| formula | case | method | remark | Bader charge of the attacked S [e] | Bader charge of the leaving S [e] |
|---|---|---|---|---|---|
| GeS2 with an amorphous structure | reaction S-S + HBr → S-Br + H-S of one molecule with one S-S bond, at one 2.06 Å bond picked for a low transition state, with the attacked S bonded to 1 S and 1 Ge, and the leaving S to 2 S at an angle of 107° to the bond, before the molecule comes | r2SCAN+rVV10 | a learned potential made the glass | -0.35 | 0.02 |